First-principles data

| Compound | Space group | System | Method | Remark | Result |
|---|---|---|---|---|---|
| LiNbO3-type LiTaO<sub>3</sub> | - | argon in an interstitial position (Ar<sub>i</sub>), chemical potentials referenced to the elemental phases | DFT-HSE06 | a lower state may be missing; the guest may have taken a host atom's site; not checked against measurements | formation energy with Fermi level in mid gap 4.98 eV; most stable charge with Fermi level in mid gap 0.00 e; formation energy with Fermi level at valence band top (charge +4) -1.36 eV; formation energy with Fermi level at valence band top (charge +3) -0.09 eV; formation energy with Fermi level at valence band top (charge +2) 1.39 eV; formation energy with Fermi level at valence band top (charge 0) 4.98 eV |
| cubic BAs | - | selenium-for-arsenic substitution (Se<sub>As</sub>), chemical potentials referenced to the elemental phases | rev-vdW-DF2 with HSE06 band edges | not checked against measurements | formation energy with Fermi level in mid gap 1.35 eV; most stable charge with Fermi level in mid gap 1 e |
| HfO2 | Pca21 | Cu on Hf's site, with the pure elements as reservoirs | rev-vdW-DF2 with HSE06 band edges | not checked against measurements | formation energy with Fermi level in mid gap 8.80 eV; most stable charge with Fermi level in mid gap -2 e |
| Ta<sub>3</sub>N<sub>5</sub> | Cmcm, #63 | molybdenum in an interstitial position (Mo<sub>i</sub>), chemical potentials referenced to the elemental phases | r2SCAN with HSE06 band edges | a lower state may be missing; an unsure finite-size correction; not checked against measurements | formation energy with Fermi level in mid gap -0.40 eV; most stable charge with Fermi level in mid gap 4 e |
| 3R-MoS<sub>2</sub> | R3m, #160 | chlorine in an interstitial position (Cl<sub>i</sub>), chemical potentials referenced to the elemental phases | r2SCAN+rVV10 with HSE06 band edges | a lower state may be missing; not converged with the cell's size; not checked against measurements | formation energy with Fermi level in mid gap 2.93 eV; most stable charge with Fermi level in mid gap 1 e |
| anatase (TiO<sub>2</sub>) | - | sodium-for-titanium substitution (Na<sub>Ti</sub>), chemical potentials referenced to the elemental phases | rev-vdW-DF2 with HSE06 band edges | not checked against measurements | formation energy with Fermi level in mid gap 8.23 eV; most stable charge with Fermi level in mid gap -3 e |
| beta-Ga<sub>2</sub>O<sub>3</sub> | C2/m, #12 | phosphorus in an interstitial position (P<sub>i</sub>), chemical potentials referenced to the elemental phases | rev-vdW-DF2 with HSE06 band edges | a lower state may be missing; an unsure finite-size correction; not checked against measurements | formation energy with Fermi level in mid gap 0.33 eV; most stable charge with Fermi level in mid gap 5 e |
| cubic Dy<sub>2</sub>O<sub>3</sub> | - | molybdenum-for-dysprosium substitution (Mo<sub>Dy</sub>), at the 8a Wyckoff position, CN = 6 (O), d<sub>avg</sub> = 2.28 Å, Δμ<sub>i</sub> = 0 for all exchanged species, referenced to the pure elements | rev-vdW-DF2 with HSE06 band edges | the guest's 4f shell is frozen; not checked against measurements | formation energy with Fermi level in mid gap 4.68 eV; most stable charge with Fermi level in mid gap 2 e |
| cubic Sc<sub>2</sub>O<sub>3</sub> | - | chlorine in an interstitial position (Cl<sub>i</sub>), chemical potentials referenced to the elemental phases | rev-vdW-DF2 with HSE06 band edges | a lower state may be missing; not checked against measurements | formation energy with Fermi level in mid gap 2.72 eV; most stable charge with Fermi level in mid gap -1 e |
| zinc-blende BP | - | arsenic-for-boron substitution (As<sub>B</sub>), chemical potentials referenced to the elemental phases | rev-vdW-DF2 with HSE06 band edges | not converged with the cell's size; not checked against measurements | formation energy with Fermi level in mid gap 4.37 eV; most stable charge with Fermi level in mid gap 1 e |
| 4H-SiC | P6<sub>3</sub>mc, #186 | tin-for-silicon substitution (Sn<sub>Si</sub>), Wyckoff position 2b, coordinated by 4 C at an average distance of 1.89 Å, chemical potentials referenced to the elemental phases (Δμ<sub>i</sub> = 0) | DFT-HSE06 | not checked against measurements | formation energy with Fermi level in mid gap 2.98 eV; most stable charge with Fermi level in mid gap 0.00 e; formation energy with Fermi level at valence band top (charge 0) 2.98 eV |
| AlN | - | gadolinium-for-aluminum substitution (Gd<sub>Al</sub>), chemical potentials referenced to the elemental phases | DFT-HSE06 | the guest's 4f shell is frozen; not checked against measurements | formation energy with Fermi level in mid gap 1.95 eV; most stable charge with Fermi level in mid gap 0.00 e; formation energy with Fermi level at valence band top (charge +1) 1.72 eV; formation energy with Fermi level at valence band top (charge 0) 1.95 eV |
| Si | - | substitutional thallium atom (Tl<sub>Si</sub>), chemical potentials referenced to the elemental phases | r2SCAN with HSE06 band edges | not checked against measurements | formation energy with Fermi level in mid gap 2.17 eV; most stable charge with Fermi level in mid gap -1 e |
| zinc-blende CdS | - | tungsten-for-cadmium substitution (W<sub>Cd</sub>), chemical potentials referenced to the elemental phases | rev-vdW-DF2 with HSE06 band edges | not checked against measurements | formation energy with Fermi level in mid gap 2.26 eV; most stable charge with Fermi level in mid gap 2 e |
| Pb<sub>2</sub>ZrTiO<sub>6</sub> | R3m, #160 | niobium-for-titanium substitution (Nb<sub>Ti</sub>), chemical potentials referenced to the elemental phases | rev-vdW-DF2 with HSE06 band edges | not checked against measurements | formation energy with Fermi level in mid gap 0.51 eV; most stable charge with Fermi level in mid gap 1 e |
| ZnTe | F-43m | Co on Zn's site, with the pure elements as reservoirs | DFT-HSE06 | a hybrid suits this metal reservoir poorly; not checked against measurements | formation energy with Fermi level in mid gap 0.28 eV; most stable charge with Fermi level in mid gap 0.00 e; formation energy with Fermi level at valence band top (charge 0) 0.28 eV; formation energy with Fermi level at valence band top (charge -1) 1.85 eV |
| ZnO | - | palladium in an interstitial position (Pd<sub>i</sub>), chemical potentials referenced to the elemental phases | rev-vdW-DF2 with HSE06 band edges | a lower state may be missing; not checked against measurements | formation energy with Fermi level in mid gap 3.83 eV; most stable charge with Fermi level in mid gap 1 e |
| GaAs | - | tellurium-for-arsenic substitution (Te<sub>As</sub>), chemical potentials referenced to the elemental phases | rev-vdW-DF2 with HSE06 band edges | not checked against measurements | formation energy with Fermi level in mid gap 0.56 eV; most stable charge with Fermi level in mid gap 1 e |
| ZrO<sub>2</sub> | P4<sub>2</sub>/nmc, #137 | gadolinium-for-zirconium substitution (Gd<sub>Zr</sub>), chemical potentials referenced to the elemental phases | rev-vdW-DF2 with HSE06 band edges | the guest's 4f shell is frozen; not checked against measurements | formation energy with Fermi level in mid gap 0.86 eV; most stable charge with Fermi level in mid gap -1 e |
| zinc-blende GeSi | F-43m | B on Ge's site, with the pure elements as reservoirs | DFT-HSE06 | not checked against measurements | formation energy with Fermi level in mid gap 0.51 eV; most stable charge with Fermi level in mid gap -1 e; formation energy with Fermi level at valence band top (charge -1) 1.05 eV |
| Al<sub>7</sub>BN<sub>8</sub> | Cm, #8 | magnesium-for-boron substitution (Mg<sub>B</sub>), ordered structure, atoms exchanged with the bulk elements | rev-vdW-DF2 with HSE06 band edges | not converged with the cell's size; not checked against measurements | formation energy with Fermi level in mid gap -1.10 eV; most stable charge with Fermi level in mid gap -1 e |
| ordered Ge<sub>0.25</sub>Si<sub>0.75</sub> | P-4m2, #115 | ruthenium in an interstitial position (Ru<sub>i</sub>), ordered structure, atoms exchanged with the bulk elements | r2SCAN with HSE06 band edges | a lower state may be missing; not checked against measurements | formation energy with Fermi level in mid gap 1.79 eV; most stable charge with Fermi level in mid gap 0.00 e |
| alpha-GeTe | - | oxygen in an interstitial position (O<sub>i</sub>), chemical potentials referenced to the elemental phases | DFT-HSE06 | a lower state may be missing; not checked against measurements | formation energy with Fermi level in mid gap -0.97 eV; most stable charge with Fermi level in mid gap -2 e; formation energy with Fermi level at valence band top (charge 0) -0.43 eV; formation energy with Fermi level at valence band top (charge -2) -0.26 eV |
| alpha-quartz SiO<sub>2</sub> | - | silver-for-silicon substitution (Ag<sub>Si</sub>), chemical potentials referenced to the elemental phases | rev-vdW-DF2 with HSE06 band edges | not converged with the cell's size; not checked against measurements | formation energy with Fermi level in mid gap 10.94 eV; most stable charge with Fermi level in mid gap -1 e |